[rVV10] Ge2SSe2Te in P3m1: density of states within about 0.2 eV of the Fermi energy = 0.542 states/eV per atom
[DFT (PBEsol)] RuRh3Al4 in P4/mmm: density of states within about 0.2 eV of the Fermi energy = 0.217 states/eV per atom, isotropic shear modulus μ (Hill approximation) = 120.6 GPa, aggregate Young's modulus Y (VRH) = 304.7 GPa, elastic stiffness coefficient c11 = 369.1 GPa, elastic stiffness coefficient c12 = 137.7 GPa, elastic stiffness coefficient c13 = 135.1 GPa
[HSE06 hybrid DFT] Nb4Mo3Pt in Pmmm: density of states within about 0.2 eV of the Fermi energy = 0.473 states/eV per atom
[rev-vdW-DF2] Nb2TaMo in Cmm2: density of states within about 0.2 eV of the Fermi energy = 1.033 states/eV per atom, average v_F = 4.911 10⁵ m/s